- CuMnTe<sub>2</sub> (No. 115), neutral Cu antisite on the Mn site, 32-atom simulation cell: PBEsol+DMFT largest lasting moment of a d shell in the paramagnet 4.165 μB, largest instantaneous moment of a d shell 4.243 μB
- BaSrMg5Ag5 (Pmmm): WC formation energy -0.3 eV/atom
- Pb<sub>2</sub>Sn<sub>2</sub>SeTe<sub>3</sub> (No. 12), (010)-oriented surface, 11.1 Å thick: HSE06 ionization potential 4.5 eV
- InAl<sub>4</sub>AsSb<sub>4</sub> (No. 160), (11-20)-oriented surface, 6.5 Å thick: HSE06 ionization potential 5.3 eV
- ZrSn<sub>2</sub>Se<sub>6</sub> (No. 162), two-dimensional structure, 1-layer: r2SCAN+D3(BJ) formation energy -0.7 eV/atom
- SrCu, thin (11-20)-oriented layer, ≈8 Å thick, Cu → Ag substitution at the outermost Cu sites: r2SCAN work function 3.0 eV
- Zr<sub>4</sub>Ta<sub>2</sub>C<sub>5</sub> (No. 12), N at the C position (site 2 of 3), 1/15 substitution: r2SCAN density of states within about 0.4 eV of the Fermi level 0.279 states/eV per atom
- ordered Na<sub>0.625</sub>Li<sub>0.375</sub> (No. 229): mBEEF volume 30 Å³/atom